Q: What does rev-vdW-DF2 give for Pt-doped Ru(10-10) (one substitutional Pt in the topmost layer)?
A: The z(Pt) − z(top atoms of clean surface) is 0.06 Å, the displacement Δr of Pt from its nominal lattice site is 0.06 Å, the Pt–Ru NN distance is 2.66 Å, the partial charge on Pt from Bader analysis is -0.49 e and the maximum host-atom displacement is 0.03 Å.

Task: estimate the DFT-r2SCAN result for cubic TiN (Fm-3m, No. 225) ([111] tensile test at a constant confining pressure of 4 GPa, other stresses relaxed, stress and strain measured from the hydrostatically compressed state).
Answer: strain perpendicular to both the pulling direction and [1-10] at 15% axial extension -2.8 %